HSE06 run on lithium niobite (LiNbO2), Al on the Li site, substituted fraction x = 1/8 (remark: doubtful: it includes the strain energy of another functional's geometry) finished: substitution energy E_sub = 4.28 eV